Computed values

When Mg$_2$ZnTe$_3$ (Imm2) is calculated with r2SCAN+rVV10, the calculated density is 4.35 g/cm3, the energy above the convex hull of competing phases is 15 meV atom⁻¹ and the cohesive energy is 2.99 eV per atom.